Calculated properties

tetragonal P42/nmc ZrO2 with Ti substituting 12.5% of the cations, coherent with the (111) plane of the polar phase at -2% biaxial strain, in its own most stable orientation, one SQS supercell (Zr28Ti4O64); r²SCAN+rVV10 (remark: the tetragonal cell is distorted, and is tetragonal only on average); effective coordination number of Ti 4.8; mean bond length of Ti 1.915 Å; effective coordination number of Zr 6.5; mean bond length of Zr 2.138 Å; effective coordination number of O 3.1; mean bond length of O 2.105 Å
TiO2 in the rutile structure with Al on 2 of the Ti sites and 1 O site left vacant in 16 formula units, lowest arrangement found, (101) film at 0% biaxial strain, space group Fmm2; r²SCAN+rVV10 (remark: not checked against measurements; functionals give different space groups; for one orientation of the dopants); effective coordination number of Ti 5.6; largest displacement of Ti from its ideal site 0.39 Å; largest displacement of O from its ideal site 0.18 Å
antipolar Pbca phase of ZrO2 with 6.25% Ti substitution on the cation sublattice, fully relaxed Zr30Ti2O64 supercell, one special quasi-random structure; r²SCAN+rVV10; effective coordination number of Ti 6.4; mean bond length of Ti 2.044 Å; effective coordination number of Zr 6.8; mean bond length of Zr 2.147 Å; effective coordination number of O 3.4; mean bond length of O 2.136 Å
TiO2 (anatase, 8 f.u.) with In on 1 of the Ti sites and Cl on 1 of the O sites, stress-free P1 structure, lowest-energy arrangement identified; r²SCAN+rVV10 (remark: not checked against measurements; functionals give different forms of the anatase cell); effective coordination number of Ti 4.9; largest displacement of Ti from its ideal site 0.45 Å; largest displacement of Cl from its ideal site 0.34 Å; largest displacement of O from its ideal site 0.39 Å
HfO2:Ti (12.5 cat%) in the monoclinic P21/c phase, coherent with the (001) plane of the polar phase at -2% biaxial strain, in its own most stable orientation, one SQS supercell (Hf28Ti4O64); r²SCAN+rVV10; effective coordination number of Ti 6.0; mean bond length of Ti 2.003 Å; effective coordination number of Hf 6.7; mean bond length of Hf 2.104 Å; effective coordination number of O 3.4; mean bond length of O 2.090 Å
(Y, Nb) co-doped BaTiO3 perovskite (1 Y and 1 Nb on Ti sites per 8 f.u.), most stable ordering identified (Cm), optimized at zero stress; r²SCAN+rVV10 (remark: not checked against measurements); effective coordination number of Ti 4.6; largest displacement of Ti from its ideal site 0.27 Å; mean bond length of Nb 1.975 Å; shortest bond of Nb 1.916 Å; effective coordination number of Nb 5.6; largest displacement of Nb from its ideal site 0.14 Å
SrTiO3 perovskite (1 Ca_Ti + 1 O vacancy per 4 f.u.), most stable ordering identified (Cm), optimized at zero stress; r²SCAN+rVV10 (remark: not checked against measurements; the perovskite cell is partly reconstructed); effective coordination number of Ti 5; largest displacement of Ti from its ideal site 0.32 Å; mean bond length of Ca 2.280 Å; shortest bond of Ca 2.182 Å; effective coordination number of Ca 4.7; largest displacement of Ca from its ideal site 0.26 Å
monoclinic (P21/c) HfO2 with Ti on 6.25% of the cation sites, clamped to the polar phase's (111) plane at 0% biaxial strain, in its own lowest orientation, one quasi-random Hf30Ti2O64 cell; r²SCAN+rVV10 (remark: the monoclinic phase is strongly distorted); effective coordination number of Ti 5.3; mean bond length of Ti 1.963 Å; effective coordination number of Hf 6.2; mean bond length of Hf 2.111 Å; effective coordination number of O 3.1; mean bond length of O 2.103 Å
Si-substituted perovskite CaTiO3 (1 Si on Ti sites per 8 formula units), relaxed to zero stress, P-1 symmetry; r²SCAN+rVV10 (remark: not checked against measurements); effective coordination number of Ti 6; largest displacement of Ti from its ideal site 0.00 Å; mean bond length of Si 1.825 Å; shortest bond of Si 1.820 Å; effective coordination number of Si 6; largest displacement of Si from its ideal site 0.00 Å
(Ta, N) co-substituted perovskite SrTiO3 (1 Ta on Ti sites and 1 N on O sites per 4 formula units), stress-free P4 structure, lowest-energy arrangement identified; r²SCAN+rVV10 (remark: not checked against measurements); effective coordination number of Ti 5.8; largest displacement of Ti from its ideal site 0.12 Å; mean bond length of Ta 1.999 Å; shortest bond of Ta 1.965 Å; effective coordination number of Ta 6; largest displacement of Ta from its ideal site 0.03 Å
CaTiO3 perovskite (1 Y replacing Ti, 1 H interstitial, 8-f.u. cell), stress-free P1 structure, lowest-energy arrangement identified; r²SCAN+rVV10 (remark: not checked against measurements); effective coordination number of Ti 5.4; largest displacement of Ti from its ideal site 0.27 Å; mean bond length of Y 2.191 Å; shortest bond of Y 2.166 Å; effective coordination number of Y 6; largest displacement of Y from its ideal site 0.07 Å
anatase (TiO2)_8 containing 7 substitutional Ge at Ti positions, P-42m, one SQS, σij = 0; r²SCAN+rVV10 (remark: not checked against measurements); effective coordination number of Ti 6; largest displacement of Ti from its ideal site 0.00 Å; largest displacement of O from its ideal site 0.06 Å